compound & space group & case & functional & remark & harmonic mean of the directional hole effective masses [m_e] \\
\hline
trigonal calcium yttrium molybdenum oxide Ca$_{3}$Y$_{2}$MoO$_{9}$ & P$\bar{3}$m1 & - & PBEsol & - & 1.491 \\
Mg5ZnSTe5 & P3m1 & - & r2SCAN+SOC & - & 0.386 \\
C9H11NO3 & P1 & - & rVV10 & doubtful & 6.384 \\
orthorhombic Bi$_{2}$GeO$_{5}$ & Cmc2$_{1}$ & -2% biaxial strain in the (100) plane & r2SCAN & doubtful & 1.562 \\